We ran ωB97M-V//ωB97X-D3(BJ) on the gas-phase dissociation TiCl(OMe)2 → Ti(OMe)2 + Cl (remark: not checked against measurements) and found that its 0 K bond dissociation energy is 4.90 eV.
When an O atom (neighbours Zn at 1.94 Å (which has 4 O), Zn at 1.97 Å (4 O), Zn at 2.04 Å (4 O), In at 2.08 Å (5 O); 2.96 Å from the defect) at an O vacancy holding one H (charge +1; as H on metal; the missing O was bonded to 3 In; nearest metals In at 2.1 Å, In at 2.1 Å, In at 2.2 Å, Zn at 2.9 Å and Ga at 3.4 Å) in amorphous InGaZnO4 (cooled at 3 K/ps) is calculated with r2SCAN (remark: not checked against measurements; a learned potential made the glass; without the cell's charged background, about 0.2 eV higher per unit of positive charge; with the core hole its sign may differ), the initial-state oxygen 1s core-electron binding energy minus its mean value in the film without defects is 0.11 eV and the initial-state O 1s core-level shift (CLS) from the same atom's binding energy in the pristine structure is 0.44 eV.
When the reaction cyclo[CH2CH2CH2CHCHCH]* → chd* + H* on Mo/N-terminated β-Mo2N(001) (chd: 1,3-cyclohexadiene) is calculated with optB88-vdW//rev-vdW-DF2 (remark: the same calculation in rev-vdW-DF2 missed its lab check), the forward activation barrier from the adsorbed reactant is 0.41 eV.
When the aqueous cleavage of the Ga-O bond of Ga(OH)2(H2O)-OZn(OH)(H2O)2 (a cluster model of an oxide of In, Ga, Zn or Sn, such as IGZO or ITO) by H2O2 (keeping its O-O bond) (3 additional explicit water molecules, 1 M etchant, pathway in which the metal first binds the incoming group) is calculated with B3LYP-D4/C-PCM (remark: this method missed its lab check; the metal has fewer neighbors than in many solids, so may react far more easily than its film; the metal may hold too few waters; ωB97M-V's barriers on metals are below measured ones; forms with a further bridge, which can be much lower, were left out), the Gibbs free energy rise ΔG (25 °C, between the two barrier-defining points of ωB97M-V) is 57.3 kJ mol⁻¹.
When the gas-phase reaction RhF3 → RhF2 + F is calculated with CCSD(T)//PBE0-D3(BJ) (remark: not checked against measurements; the program warned about an electronic state), the reaction enthalpy for bond cleavage at 298 K is 207.6 kJ mol⁻¹.
We ran PBE0-D3(BJ)//ωB97X-D3(BJ) on gaseous Hf(NH2)(NMe2) (name: amido(dimethylamido)hafnium) (remark: not checked against measurements) and found that its vertical IP is 6.08 eV and its IE_ad is 5.86 eV.
When a surface Mo atom (bonded to O and 10 Mo, and to C and O of the adsorbate; 1.1 Å below the adsorbate-free surface's top heavy atom; one of 2 alike) beside reacted Mo(CO)6 (split into C5MoO5 (on Mo and O) and CO (on Mo)) on p(2×1)-O/Mo(110) (0.5 ML, threefold hollow) (adsorbed at a surface density of 0.89 × 10¹⁴ per cm²) is calculated with r2SCAN+rVV10 (remark: other products may be lower), the molybdenum–oxygen bond length is 2.08 Å, the shortest Mo-Mo bond distance is 2.60 Å, the maximum Mo–Mo bond length is 3.20 Å, the Mo–C(ads) bond length is 2.46 Å and the Mo–O(ads) bond length is 2.46 Å.
We ran transition-state theory on rev-vdW-DF2//r2SCAN+rVV10 on the reaction SiH4(g) → SiH3* + H* (dissociative adsorption; SiH3 goes to the N atom and H to the Al atom) at two bonded surface atoms (bare Al and bare N) on clean AlN(10-10) surface (in-plane supercell area 1.23 nm²) (remark: r2SCAN+rVV10 missed its lab check on barriers) and found that its common logarithm of the barrier-crossing frequency per free site, in s⁻¹, from the gas at 1 Torr and 1100 °C is 3.9, its common logarithm of the barrier-crossing frequency per free site, in s⁻¹, from the gas at 1 Torr and 1350 °C is 3.8, its common logarithm of the barrier-crossing frequency per free site, in s⁻¹, from the gas at 1 Torr and 1600 °C is 3.7 and its log10(k/s⁻¹) from the adsorbed state at 1100 °C is 11.6.
We ran HSE06 on a Ga antisite on the N site in α-GaN (charge 0, spin 1, about C3v symmetry, nucleus: Ga with 3 N at 1.96 to 1.97 Å and 1 Ga at 2.22 Å, 2.22 Å from the atom with the most spin) (remark: the isotropic part lacks core polarization) and found that its ⁶⁹Ga A-tensor eigenvalue of least magnitude is -76.8 MHz, its intermediate-magnitude principal value of the ⁶⁹Ga hyperfine tensor is -76.8 MHz and its gallium-69 hyperfine parameter along the principal axis of strongest coupling is -81.0 MHz.
When the reaction SiCl4* → SiCl3* + Cl* on Si-terminated tetragonal MoSi2(112) precovered with 3.2 CH per nm² (slab cell with a surface area of 1.24 nm²) is calculated with optB88-vdW//rev-vdW-DF2 (remark: not checked against measurements), the ΔE_rxn (species adsorbed separately) is -1.86 eV.
We ran r2SCAN on C on Si's site next to interstitial O in 4H-SiC in P63mc (4H polytype, charge 0, C1 symmetry, atom: the defect's O, with 1 C and 2 Si as neighbours) and found that its single-atom spring constant k_max along the stiffest direction with all other atoms clamped is 60.9 eV/Å², its self-force constant along the middle principal axis with the rest of the lattice frozen is 13.5 eV/Å² and its self-force constant along the softest principal axis with the rest of the lattice frozen is 5.56 eV/Å².
When Cl replacing Lu in cubic Al₂Lu in Fd-3m is calculated with LAK + defect scattering theory (remark: not checked against measurements), the specific residual resistivity (dilute limit) is 32.8 μΩ cm per at.%.
When the decomposition of surface-bound BCl₃ to surface-bound BCl₂ and chlorine adatom on Co(0001) is calculated with rev-vdW-DF2 (remark: this method missed its lab check), the forward activation barrier from the adsorbed reactant is 0.05 eV and the apparent activation barrier, referenced to the gas-phase reactant is -1.24 eV.
When cleavage through a sheet of interstitial He in the (111) plane of cubic Si in Fd-3m (He coverage 1.95 atoms nm⁻² or 1 per 4 primitive 1×1 cells, no net cell charge, cleavage through a 2.36 Å interlayer gap) is calculated with HSE06 on r2SCAN geometries (remark: not checked against measurements; may depend on the slab's thickness; less certain, as the guest may lift the face's reconstruction), the relaxed ΔW_sep per He atom (bulk-to-surface E_seg, negative if embrittling) is -1.14 eV, the relative change in relaxed W_sep vs. the pure crystal is -11.7 % and the relaxed work of separation W_sep (both surfaces combined) is 2.70 J/m2.
We ran a mean-field microkinetic model on rev-vdW-DF2 (worse than guessing on published processes) on thermal ALD of Ir on Ir(111) using Ir(CH₂CHCH₂)₃ and N₂O (doses: 10 Pa for 2 s then 100 Pa for 10 s, with 5 s purges) (remark: this model missed its lab check; the precursor already loosens a ligand as it lands; the model has no sink for the precursor's carbon, so any that stays limits growth; no growth of Ir, with solid C favoured; that may be false, as this functional puts deposition too far uphill; not yet steady) and found that its net Ir growth per cycle at 100 °C is 0.084 atoms/nm².
We ran ωB97M-V//ωB97X-D3(BJ) on gaseous Ru(OH)3⁺ (triplet, cation of: trihydroxoruthenium) (remark: the singlet is spin-contaminated, so the true gap is probably about twice this) and found that its electronic energy of the singlet state with respect to the triplet state is 0.29 eV.